Crystal, Symmetry, Theory, Incompressibility [GPa]
Y2Ir3Rh, R-3m, PBEsol, 207